With r²SCAN, we obtain for Hf3Pt12Zn (space group P4/mmm) a L* of 81, an a* coordinate in CIELAB color space of 3, a b* value of 0.00 and a C*$_{ab}$ of 3. With r²SCAN, we obtain for Mn9Co7 (space group Pm-3m) a V/N of 11.8 Å3/atom. Calculations on YbSiCl (space group P$\bar{3}$m1) with r²SCAN+rVV10 yield a NN Si–Si separation of 2.35 Å and a minimum ytterbium–chlorine bond distance d$_{min}$ of 2.73 Å. With r²SCAN, we obtain for K$_{2}$Li$_{4}$SbAs (space group Pmm2) an electron DOS effective mass of 0.29 m₀, an effective density of states in the conduction band at 300 K of 4e+18 per cm³, a splitting between the lowest and second-lowest conduction bands of 0.62 eV, a hole effective mass of 0.49 m₀, a hole density-of-states effective mass of 1.1 m₀ and a valence-band effective DOS at 300 K of 2.9e+19 per cm³.